{"compound": "Mo(110) surface with a 1/2 ML (2×1) oxygen overlayer in threefold sites", "system": "surface Mo atom (bonded to 2 O and 10 Mo, and to O of the adsorbate; 1.1 Å below the adsorbate-free surface's top heavy atom) beside reacted BuPO3H2 (split into C4H10O3P (on Mo) and H (on O)), adsorbed at an areal density of 0.55/nm²", "method": "r²SCAN on r²SCAN+rVV10 geometries", "remark": "other products may be lower", "Bader charge of Mo (ground state) [e]": 0.79, "Bader charge of Mo (with the core hole, counting its charge) [e]": 0.33}
{"compound": "polar orthorhombic (Pca21) ZrO2 with Sn on 6.25% of the cation sites", "system": "(111) film at 0% biaxial strain, one quasi-random Zr30Sn2O64 cell, uniform polarization reversal through the tetragonal structure", "method": "r2SCAN meta-GGA", "remark": "the same calculation in r2SCAN+rVV10 missed its lab check; real films switch at far lower fields", "intrinsic coercive field from the path's steepest slope (forward) [MV/cm]": 10.2, "intrinsic coercive field from the path's steepest slope (backward) [MV/cm]": 9.8}
{"compound": "amorphous In-Ga-O with In:Ga = 1:2", "system": "O atom (neighbours Ga at 1.87 Å (which has 4 O), Ga at 1.91 Å (4 O), Ga at 1.93 Å (4 O)), quenched sample no. 2, free of defects, convolved with a 1 eV broadening function, energies calibrated on the observed peak of ZnO", "method": "r²SCAN with a full core hole", "remark": "such values missed their lab check; a learned potential made the glass", "onset of the O K-edge absorption (where the cross-section reaches 0.25 Mb) [eV]": 533.06, "centroid of the O K-edge absorption (over 528 to 548 eV) [eV]": 538.67, "peak energy of the O K-edge absorption (1st of 2 peaks) [eV]": 534.9, "peak energy of the O K-edge absorption (2nd of 2 peaks) [eV]": 538.4}
{"compound": "inward hopping of Cl at the Si termination of tetragonal MoSi2(112)", "system": "1.2 Cl/nm², most stable surface site → most stable subsurface site within the top 2.15 Å", "method": "RPBE + harmonic transition-state theory on rescaled rev-vdW-DF2 geometries and vibrations", "remark": "not checked against measurements; a lower route may have been missed; rough, as the saddle is mainly a motion of other atoms; the saddle leads to a state with a displaced host atom", "log10 of the rate constant in s⁻¹ (200 °C)": -81.3, "log10 of the rate constant in s⁻¹ (300 °C)": -65.1, "log10 of the rate constant in s⁻¹ (400 °C)": -53.7}
{"compound": "reaction NiCp(NO)* → Ni(cyclo[CCHCHCHCH])(NO)* + H* on Ni/Si-terminated NiSi(111) precovered with 7.8 Ni per nm²", "system": "surface cell area 1.16 nm²", "method": "harmonic transition-state theory on RPBE//rev-vdW-DF2", "remark": "may be too fast, as any rise to the separated fragments isn't counted", "log10 of the forward rate constant in s⁻¹ (200 °C)": 4.5, "log10 of the forward rate constant in s⁻¹ (300 °C)": 5.9, "log10 of the forward rate constant in s⁻¹ (400 °C)": 6.9, "log10 of the reaction probability per collision from the gas (300 °C)": 0.0}
{"compound": "β-Si3N4(0001) with 6.0 NH2 and 6.0 NH per nm²", "system": "band of the N-H stretch of hydrogen-bonded NH2 bonded to Hf and Si (one mode per cell) at the reacting site after the step N-H* + HfCl4 → N-HfCl3* + HCl, 1.5 nm² cell", "method": "DFT (PBEsol)", "remark": "not checked against measurements; the product may have lower forms; rough, from few k-points", "infrared intensity (per cell, summed over both in-plane directions) [km/mol]": 180}
{"compound": "wurtzite ZnO", "system": "point defect Re_Zn, μ_tot(q = +4) = 1 μB, μ_tot(q = +3) = 2 μB", "method": "DD-r²SCAN", "remark": "an unsure charge correction; the carrier changes its orbital on the way; such barriers missed their lab check, and real ones can be far lower", "Marcus capture barrier (electron capture at charge +4) [eV]": 0.95, "classical capture barrier from the configuration-coordinate curves (hole capture at charge +3) [eV]": 0.12, "Marcus capture barrier (hole capture at charge +3) [eV]": 0.12}
{"compound": "Ni3Sn4", "space_group": "C2/m", "system": "(101) top surface, current in that plane and perpendicular to [010], single crystal with fully diffuse surfaces", "method": "r²SCAN + a Boltzmann size-effect model", "remark": "not checked against measurements; its bulk resistivity comes from a calculation that missed its lab check", "square-wire resistivity at 295 K (5 nm wide) [μΩ cm]": 54.3, "square-wire resistivity at 295 K (10 nm wide) [μΩ cm]": 34.7, "square-wire resistivity at 295 K (20 nm wide) [μΩ cm]": 24.8}